formula & space group & case & functional & result \\
\hline
MgO & Fm-3m & B on Mg's site next to Sc on Mg's site, charge 0 & r²SCAN & Bader charge of O (one atom 3.5 Å from the defect's centre) -1.64 e; Bader charge of Mg (one atom 3.6 Å from the defect's centre) 1.66 e; Bader charge of O (one atom 3.6 Å from the defect's centre) -1.64 e; Bader charge of Mg (mean over 2 atoms 3.7 Å from the defect's centre) 1.67 e \\
monoclinic zirconium dioxide & - & yttrium atom occupying a zirconium lattice site paired with a hafnium atom occupying a zirconium lattice site, charge -1 & r²SCAN & Bader charge of O (one atom 0.9 Å from the defect's centre) -1.37 e; Bader charge of O (one atom 2.2 Å from the defect's centre) -1.31 e; Bader charge of O (one atom 2.4 Å from the defect's centre) -1.31 e; Bader charge of O (one atom 2.5 Å from the defect's centre) -1.31 e; Bader charge of O (one atom 2.8 Å from the defect's centre) -1.36 e; Bader charge of O (one atom 2.9 Å from the defect's centre) -1.36 e \\